formula & system & functional & remark & d$_{TS}$(C-H), breaking bond [Å] & imaginary frequency of the transition state (magnitude, rigid slab) [cm⁻¹] & Q$_{ads}$^TS (Bader, net) [e] & zero-point vibrational energy correction to the forward reaction barrier [eV] \\
\hline
CH$_3$CH$_2$CHCH$_2$(ads) → CH$_3$CHCHCH$_2$(ads) + H(ads) on the Rh(100) surface & - & rev-vdW-DF2 & - & 1.39 & 445 & -0.02 & -0.08 \\
cyclopentadiene dehydrogenation (C5H6* → C5H5* + H*) on Al/Ru-terminated RuAl(110) & - & rev-vdW-DF2 & - & 1.48 & 711 & -0.77 & -0.14 \\
reaction Ru(CH2CHCH2)2(cod)* → Ru(CH2CHCH2)(CH2CHCH)(cod)* + H* on Ru(0001) precovered with 10.1 H per nm² & 1.59 nm² cell, cod: 1,5-cyclooctadiene & rev-vdW-DF2 & the search may have missed a lower arrangement of the layer; the barrier may be too low, as DFT didn't follow the whole path & 1.51 & 397 & -0.38 & -0.25 \\